Computed values

PET-OMAD-S (machine-learned potential) run on CuPd12PtTa2 (I4/mmm) finished: C44 = 110.5 GPa, highest phonon frequency at q = 0 for the cell used in the calculation = 216.4 cm-1, polycrystalline Poisson's ratio ν (Hill average) = 0.329, longitudinal wave velocity of the polycrystalline aggregate = 4.819 km s⁻¹, v_t (polycrystal) = 2.433 km s⁻¹, θ_D from elastic constants = 332.4 K
DFT-PBEsol run on Au2CsK2, (100) thin film, ca. 10 Å thick, in the ordered crystal's own setting finished: lattice constant a = 9.812 Å, b-axis length = 15.36 Å, average distance from each atom to its closest neighbor = 3.107 Å, vertical height h between the lowest and highest atoms = 8.424 Å